DFT results

Task: estimate the PBEsol on HSE06 geometries result for La on Hf's site next to Y on Hf's site in monoclinic HfO2 [P21/c] (charge -1, spin 1/2, about C1 symmetry, nucleus: Hf with 7 O at 2.03 to 2.30 Å, 4.0 Å from the atom with the most spin) (remark: this charge is never the stable one).
Answer: net unpaired spin inside the atomic Voronoi polyhedron 0.007 electrons